{"formula": "monoclinic Hf2 Te3", "sg": "No. 12", "xc": "r2SCAN+rVV10", "optical absorption per unit volume of a small spherical particle in water between 400 and 700 nm [μm²/μm³]": 15, "optical absorption per unit volume of a small spherical particle in water between 700 and 1350 nm [μm²/μm³]": 7.3}